Calculated properties

U2CrMn3 [Ama2, #40] by PBE -> magnetic moment 0.07 μB per atom
PdCr2O4 [I41/amd, #141] by r²SCAN+U -> magnetic moment 0.57 μB per atom
ZrI3 [C2/m, #12] by r²SCAN+D4 -> magnetic moment 0.00 μB per atom
KNpO2(PO4) [P4/nmm, #129] by PBE -> magnetic moment 0.00 μB per atom
Sr2ZnO2I2 [Cmce, #64] by r²SCAN+rVV10 -> magnetic moment 0.00 μB per atom
LuMg2TaN4 [C2/c, #15] by r2SCAN -> magnetic moment 0.00 μB per atom
Mn2Fe2Si [P212121] by r2SCAN (remark: the magnetic order is undecided) -> magnetic moment 2.37 μB per atom
CeCo4B4 [P42/nmc, #137] by PBE -> magnetic moment 0.00 μB per atom
ThNiBe [Pnma] by r2SCAN -> magnetic moment 0.00 μB per atom
Pd2MnGa [I4/mmm] by r2SCAN -> magnetic moment 1.09 μB per atom
LiCuCrO4 [I-4, #82] by r2SCAN -> magnetic moment 0.00 μB per atom
Cs2Zn3GaP4 [C222, #21] by r2SCAN -> magnetic moment 0.00 μB per atom
LiGd2MgAl2 [C2/m, #12] by r2SCAN -> magnetic moment 0.00 μB per atom
SrCuMn2O6 [Cmmm, #65] by r²SCAN+U -> magnetic moment 0.50 μB per atom
K2CaBeP2 [Ibam, #72] by r2SCAN -> magnetic moment 0.00 μB per atom
zircon-type LuVO4 [I41/amd, #141] by r²SCAN+rVV10 -> magnetic moment 0.00 μB per atom
RbSnClF2 [Cmc21, #36] by HSE06 -> magnetic moment 0.00 μB per atom
FeNbTe3 [P21/m, #11] by r²SCAN+rVV10 -> magnetic moment 0.00 μB per atom
Rb4Bi5Se10 [C2/m, #12] by r²SCAN+rVV10 -> magnetic moment 0.00 μB per atom
SbF3 [C2/m, #12] by r²SCAN+rVV10 -> magnetic moment 0.00 μB per atom
alpha-CaF2 by HSE06 -> magnetic moment 0.00 μB per atom
FeCrTeO6 [P-421m, #113] by r²SCAN+U -> magnetic moment 0.00 μB per atom
LaHfCo6B4 [Pmmm, #47] by r2SCAN (remark: the magnetic order is undecided) -> magnetic moment 0.01 μB per atom
Ti4VS5 [P-6m2, #187] by r2SCAN -> magnetic moment 0.00 μB per atom